Computed values

formula, space group, method, film's extinction coefficient k at 365 nm, film's refractive index n at 365 nm
Cu5O2(AsO4)2, "P-1, no. 2", "r2SCAN+U with the gap of HSE06, with independent particles", 0.07, 2.26
Sc2Zr2O7, "C2/m, no. 12", "r2SCAN with the gap of HSE06, with independent particles", 0.00, 2.01
Li2CdSn, "Fm-3m, no. 225", "r2SCAN, with independent particles", 3.09, 0.91
Fe4AlSi3, P4/mmm, "r2SCAN, with independent particles", 2.40, 2.33
PrNdTe, "I4/mmm, no. 139", "r2SCAN, with independent particles", 1.53, 2.20
LiGdO2, "Pnma, no. 62", "r2SCAN with the gap of HSE06, with independent particles", 0.00, 1.96
Zr3Sb, I-4, "r2SCAN, with independent particles", 2.12, 2.48
Pt2CuAl, P4/mmm, "r2SCAN, with independent particles", 2.64, 2.05
SrCa3Ni, "P-1, no. 2", "r2SCAN, with independent particles", 1.76, 0.81
CrPd4, I4/m, "r2SCAN, with independent particles", 2.97, 1.78
Y12Co6Al, "Im-3, no. 204", "r2SCAN, with independent particles", 2.61, 1.82
Sc2Zr3N4, P-3m1, "r2SCAN, with independent particles", 1.20, 2.46
Sc2Ni2Tl, P4/mbm, "r2SCAN, with independent particles", 2.71, 2.29
rhombohedral BiFeO3, R3c, "r2SCAN+U with the gap of HSE06, with independent particles", 0.09, 3.16
LaTcSi, "P4/nmm, no. 129", "r2SCAN, with independent particles", 2.41, 2.76
HfTiSb, "Pnma, no. 62", "r2SCAN, with independent particles", 2.34, 2.61
ScCuIn2, "Cmcm, no. 63", "r2SCAN+rVV10, with independent particles", 3.23, 2.76
Ho2MnSi2, "C2/m, no. 12", "r2SCAN, with independent particles", 2.24, 2.59
Ag2BeSiTe4, "I-4, no. 82", "r2SCAN with the gap of HSE06, with independent particles", 0.89, 3.74
CaRu2Ge2, I4/mmm, "r2SCAN, with independent particles", 2.05, 2.50
ScCoAl, "Amm2, no. 38", "r2SCAN, with independent particles", 2.44, 1.96
Mg2Ni4C, "I41/amd, no. 141", "r2SCAN, with independent particles", 2.19, 2.15
LaMn2Si2, "I4/mmm, no. 139", "r2SCAN, with independent particles", 2.32, 2.53
ZnSn2, "I4/mcm, no. 140", "r2SCAN, with independent particles", 4.32, 0.64
BaLaO, "P4/nmm, no. 129", "r2SCAN, with independent particles", 0.99, 1.18
Sc3SiTe2, "C2/m, no. 12", "r2SCAN+rVV10, with independent particles", 1.71, 2.76
Ho3Zr2Sn3, P63/mcm, "r2SCAN, with independent particles", 2.28, 2.41
Sr3Rh8B6, Fmmm, "r2SCAN, with independent particles", 2.06, 2.38
MnGa(BO3)2, "P-1, no. 2", "r2SCAN+U with the gap of HSE06, with independent particles", 0.04, 2.07
PdSiS3, C2/m, "r2SCAN with the gap of HSE06, with independent particles", 0.53, 3.21
Sr2Ti2As2OF2, "I4/mmm, no. 139", "r2SCAN with the gap of HSE06, with independent particles", 1.39, 2.89
YWB4, "Pbam, no. 55", "r2SCAN with the gap of HSE06, with independent particles", 2.54, 3.07